Computed values

formula  space group  theory  bulk modulus [GPa]
LuScNi2Sb2  R3m  SevenNet-l3i5+D3(BJ) (machine-learned potential)  121
Nb2O6PbSr  Fm-3m  MACE-MPA-0 (machine-learned potential)  171